Computed values

At the r²SCAN level, Pr2Ni3Ga (space group Imm2) (remark: 4f moments left out) shows a magnetic moment per atom of 0.00 μB per atom.
According to HSE06+D3, Al2SiTe (space group I-42d) has a magnetic moment per atom of 0.00 μB per atom.
At the r2SCAN+rVV10 level, BiRuTe (space group P21/c) shows a cell volume per atom of 23.3 A^3/atom.
At the r2SCAN+U level, BaCd2V2O8 (space group P-3) shows a cell volume per atom of 18.6 A^3/atom.